When Fm-3m Co(111) on P4mm PbTiO3(100) is calculated with r²SCAN+rVV10 with HSE06 band edges (remark: this method failed a lab check: a barrier's change between two metals on one substrate), the n-SBH is 0.72 eV and the p-SBH is 2.14 eV. When cubic GeTe(100) on top of tetragonal RbAgO(110) is calculated with r²SCAN+rVV10 with HSE06 band edges, the ΔE_v (GeTe relative to RbAgO) is 1.11 eV and the ΔE_c (GeTe relative to RbAgO) is -1.49 eV. We ran DFT (r2SCAN) on a-Al₂O₃ with a W₃V metal gate (remark: a learned potential made the glass; this method failed a lab check: effective work function on HfO₂) and found that its eWF is 3.818 eV. When I4/mmm Sr2ZnN2(001) on P4/nmm WO3(001) is calculated with r²SCAN+rVV10 with HSE06 band edges, the ΔE_v (Sr₂ZnN₂ relative to WO₃) is 1.97 eV and the ΔE_c (Sr₂ZnN₂ relative to WO₃) is 1.93 eV.